First-principles data

## Rb4HfO4 (P-1)
r2SCAN results
m*_DOS (electrons): 0.48 m₀
effective conduction band density of states (300 K): 8.3e+18 cm^-3
energy offset of the second conduction band from the first: 1.36 eV
hole effective mass mh*: 8.7 m₀
hole DOS mass mdh: 8.4 m₀
valence-band effective DOS at 300 K: 6.1e+20 cm^-3

## Zr2IrAu (Amm2, orthorhombic)
r2SCAN results
remark: metallic, and in good metals electrons carry most of the heat
ratio of bulk modulus to shear modulus: 3.24
vl: 4.36 km/s
shear wave velocity: 2.04 km/s
mean sound velocity vm: 2.30 km/s
Debye characteristic temperature: 255 K
κ_min: 0.65 W/(m K)

## Y2ScZnN (P4/mmm)
r2SCAN results
resistivity–mean free path product along the worst axis: 28.2 ×10⁻¹⁶ Ω m²

## BaSrCa2Rh (P4/mmm, tetragonal)
r2SCAN results
imaginary part of the interband dielectric function at 3 eV: 7.2
imaginary part of the interband dielectric function at 5 eV: 1.6

## Ba2Ga7Ge (P-4m2, tetragonal)
r2SCAN results
unscreened Drude ħω_p: 5.01 eV
lowest of the three principal unscreened plasma energies: 2.11 eV
lowest plasmon energy: 12.06 eV
absorptance averaged over the solar spectrum in the opaque limit: 38 %
daylight transmittance of a 10 nm film: 17 %
hyperbolic bandwidth: 0.00 eV

## YAu4Sn2 (R-3m, rhombohedral)
r2SCAN results
σ_abs/V for a small spherical nanoparticle in water at λ = 400–700 nm: 26 μm²/μm³
σ_abs/V for a small spherical nanoparticle in water at λ = 700–1350 nm: 3.0 μm²/μm³

## CsRaNbS4 (P2_1/m, monoclinic)
r²SCAN+rVV10 results
E_f: -1.7 eV per atom

## NbRhPdAu (I-4m2, tetragonal)
r2SCAN results
average Nb Bader charge: 1.51 e
average Rh Bader charge: -0.45 e
average Pd Bader charge: -0.41 e
average Au Bader charge: -0.65 e